Simulation summary

compound & space group & case & theory & remark & result \\
\hline
tetragonal Ir$_{3}$MgNb$_{2}$ & P4/mmm & neutral niobium-on-magnesium antisite, supercell size: 24 atoms & r2SCAN+SOC & - & D(E) averaged from about 0.4 eV below to about 0.4 eV above E$_{F}$ 0.679 states/eV per atom \\
hexagonal AuC$_{2}$SbTi$_{4}$ & P$\bar{6}$m2 & neutral gold vacancy, supercell size: 32 atoms & r2SCAN & - & D(E) averaged from about 0.4 eV below to about 0.4 eV above E$_{F}$ 0.632 states/eV per atom \\
orthorhombic Ge$_{3}$SiSr$_{4}$ & Pmm2 & germanium-site zinc (site 3 of 3), 1 in every 12 substituted & SG4 & - & D(E) averaged from about 0.4 eV below to about 0.4 eV above E$_{F}$ 0.428 states/eV per atom \\
monoclinic Al$_{5}$TaZn$_{2}$ & C2/m & - & r2SCAN & - & D(E) averaged from about 0.4 eV below to about 0.4 eV above E$_{F}$ 0.345 states/eV per atom \\
Ti4MoRh11 & Ama2 & far pair & r2SCAN & - & D(E) averaged from about 0.4 eV below to about 0.4 eV above E$_{F}$ 0.803 states/eV per atom; pair interaction energy E$_{int}$ (negative values indicate attraction) 0.242 eV \\
monoclinic Ag$_{3}$Pt$_{5}$ & Cm & platinum-site iron (site 1 of 3), 1 in every 20 substituted & PBEsol & - & D(E) averaged from about 0.4 eV below to about 0.4 eV above E$_{F}$ 0.751 states/eV per atom; spin polarisation of the electronic states near the Fermi level -4.90 %; net spin magnetic moment per cell 3.596 μ_B; largest on-site spin moment 3.202 μ_B \\
tetragonal AgNbPd$_{14}$ & P4/mmm & neutral niobium-on-palladium antisite (site 5 of 5), supercell size: 32 atoms & r2SCAN+SOC & - & D(E) averaged from about 0.4 eV below to about 0.4 eV above E$_{F}$ 0.761 states/eV per atom \\
orthorhombic AlMg$_{5}$Sc$_{6}$ & Cmmm & magnesium-site tin (next to 6 Mg and 8 Sc), 1 in every 15 substituted & PBEsol & - & D(E) averaged from about 0.4 eV below to about 0.4 eV above E$_{F}$ 0.926 states/eV per atom \\
G-phase Al$_{12}$Mn & - & manganese-site rhenium, 1 in every 4 substituted & HISS & - & D(E) averaged from about 0.4 eV below to about 0.4 eV above E$_{F}$ 0.202 states/eV per atom \\
tetragonal Ba$_{8}$Sb$_{5}$Te & I$\bar{4}$ & - & optB88-vdW & - & D(E) averaged from about 0.4 eV below to about 0.4 eV above E$_{F}$ 0.724 states/eV per atom \\
monoclinic Se$_{3}$Sn$_{3}$Te & P2$_{1}$/m & neutral selenium-on-tellurium antisite, supercell size: 28 atoms & r2SCAN+rVV10+SOC & - & D(E) averaged from about 0.4 eV below to about 0.4 eV above E$_{F}$ 0.335 states/eV per atom \\
CoPtSe$_{4}$ & - & cobalt-site gallium in a sheet, 1 in every 6 substituted & BLYP & - & D(E) averaged from about 0.4 eV below to about 0.4 eV above E$_{F}$ 0.833 states/eV per atom \\
rhombohedral Ca$_{3}$CoO$_{6}$Rh & R$\bar{3}$c & neutral calcium-on-cobalt antisite, supercell size: 44 atoms & r2SCAN+rVV10 & doubtful: the run may have ended in a false, metastable or unconverged electronic or spin state & D(E) averaged from about 0.4 eV below to about 0.4 eV above E$_{F}$ 0.364 states/eV per atom; spin polarisation of the electronic states near the Fermi level -70.33 % \\
hexagonal Mg$_{5}$Ni & P$\bar{6}$2m & magnesium-site tin (next to 10 Mg and 2 Ni), 1 in every 30 substituted & LDA & - & D(E) averaged from about 0.4 eV below to about 0.4 eV above E$_{F}$ 0.404 states/eV per atom \\
tetragonal In$_{2}$NTi$_{6}$ & P4/mmm & titanium-site tin (14-fold site), with 16.7% tin & vdW-DF3-opt2 & - & D(E) averaged from about 0.4 eV below to about 0.4 eV above E$_{F}$ 1.091 states/eV per atom \\
tetragonal Co$_{4}$RuSi$_{5}$ & P4/mmm & cobalt-site copper (next to 5 Co, 1 Ru and 8 Si), 1 in every 16 substituted & r2SCAN & - & D(E) averaged from about 0.4 eV below to about 0.4 eV above E$_{F}$ 0.328 states/eV per atom; spin polarisation of the electronic states near the Fermi level -34.50 %; largest on-site spin moment 1.035 μ_B \\
tetragonal NbSi$_{2}$Zr$_{2}$ & P4/mbm & niobium-site manganese, 1 in every 6 substituted & r2SCAN & - & D(E) averaged from about 0.4 eV below to about 0.4 eV above E$_{F}$ 0.473 states/eV per atom; spin polarisation of the electronic states near the Fermi level -3.25 %; net spin magnetic moment per cell 3.417 μ_B; largest on-site spin moment 3.914 μ_B \\
hexagonal NiPd$_{2}$Sc$_{3}$Sn$_{3}$ & P$\bar{6}$2m & - & BEEF-vdW & - & D(E) averaged from about 0.4 eV below to about 0.4 eV above E$_{F}$ 0.420 states/eV per atom \\
orthorhombic Ge$_{4}$Pt$_{3}$Sr$_{2}$Zn & C222 & - & optB88-vdW & - & D(E) averaged from about 0.4 eV below to about 0.4 eV above E$_{F}$ 0.425 states/eV per atom \\
monoclinic B$_{15}$Ga$_{3}$O$_{2}$P$_{16}$ & Cm & close dopant pair & BEEF-vdW & - & D(E) averaged from about 0.4 eV below to about 0.4 eV above E$_{F}$ 0.044 states/eV per atom \\
C$_{2}$SiTi$_{3}$ MAX phase & - & - & HISS & - & D(E) averaged from about 0.4 eV below to about 0.4 eV above E$_{F}$ 0.242 states/eV per atom \\
orthorhombic Mo$_{2}$Se$_{8}$TiW & Imm2 & neutral molybdenum-on-selenium antisite (site 4 of 4), supercell size: 24 atoms & SG4 & - & D(E) averaged from about 0.4 eV below to about 0.4 eV above E$_{F}$ 0.209 states/eV per atom \\
ZrPd3Ge2 & Pmc21 & Al substituting for Ge (next to 8 Pd and 1 Zr), 1 in 8 & r2SCAN & - & D(E) averaged from about 0.4 eV below to about 0.4 eV above E$_{F}$ 0.521 states/eV per atom \\
trigonal AuCa$_{3}$Ge$_{2}$Sn$_{3}$ & P31m & calcium-site scandium, 1 in every 9 substituted & PBEsol & - & D(E) averaged from about 0.4 eV below to about 0.4 eV above E$_{F}$ 0.422 states/eV per atom \\
tetragonal NbNiSi & P4/nmm & silicon-site gallium, 1 in every 8 substituted & r2SCAN & - & D(E) averaged from about 0.4 eV below to about 0.4 eV above E$_{F}$ 0.676 states/eV per atom \\
Zr2GaC & R3m & - & AM05 & - & D(E) averaged from about 0.4 eV below to about 0.4 eV above E$_{F}$ 0.455 states/eV per atom \\
tetragonal LaNiRhSn$_{2}$ & P4/nmm & neutral rhodium vacancy, supercell size: 30 atoms & r2SCAN & - & D(E) averaged from about 0.4 eV below to about 0.4 eV above E$_{F}$ 0.551 states/eV per atom \\
tetragonal CaLa$_{5}$S$_{8}$ & I$\bar{4}$ & lanthanum-site zirconium (site 1 of 2), 1 in every 10 substituted & r2SCAN & - & D(E) averaged from about 0.4 eV below to about 0.4 eV above E$_{F}$ 0.271 states/eV per atom \\
rhombohedral AuS$_{2}$Ta$_{14}$ & R$\bar{3}$ & - & HSE06 & - & D(E) averaged from about 0.4 eV below to about 0.4 eV above E$_{F}$ 0.497 states/eV per atom \\
cubic AlMgPtRh & F$\bar{4}$3m & - & PBEsol & - & D(E) averaged from about 0.4 eV below to about 0.4 eV above E$_{F}$ 0.399 states/eV per atom \\
orthorhombic As$_{4}$AuCu$_{3}$La$_{2}$ & C222 & arsenic-site phosphorus (site 3 of 3), 1 in every 12 substituted & optPBE-vdW & - & D(E) averaged from about 0.4 eV below to about 0.4 eV above E$_{F}$ 0.232 states/eV per atom \\
MgCu2SbS4 & I-42m & - & r2SCAN & - & D(E) averaged from about 0.4 eV below to about 0.4 eV above E$_{F}$ 0.310 states/eV per atom \\